r²SCAN+rVV10 gives MnFeCo3Pt3 (Pmmm) a magnetic moment of 1.61 μB/atom.
r²SCAN predicts that Ni8PtFe3 (C2/m, monoclinic) has a magnetic moment of 1.31 μB/atom.
vdW-DF2 gives Fe2CuSr3O6 (P4/mmm, tetragonal) ((001) in-plane biaxial strain of +1.6%) a magnetic moment of 0.55 μB/atom.
LDA gives a sheet of MnLa2Se2Te2 a magnetic moment of 0.71 μB/atom.
r²SCAN gives ilmenite-type manganese metastannate a magnetic moment of 0.00 μB/atom.
PBE gives gadolinium aluminate (R-3c, rhombohedral) a magnetic moment of 1.40 μB/atom.
PBE+U gives Fe4TiLi3O8 (P-1, triclinic) a magnetic moment of 0.06 μB/atom.
PBE predicts that Co6V6C (Fd-3m, cubic) has a magnetic moment of 0.00 μB/atom.